Calculated properties

| crystal | space group | theory | net spin moment [μB per atom] |
|---|---|---|---|
| trigonal NaKSO4 | P3m1 | r2SCAN | 0.00 |
| tetragonal K2PdI4 (potassium tetraiodopalladate) | P4/mmm | r2SCAN+rVV10 | 0.00 |
| Hg2MoO4 | C2/c | r2SCAN | 0.00 |
| trigonal PdSr2C3 | P-3m1 | r2SCAN | 0.00 |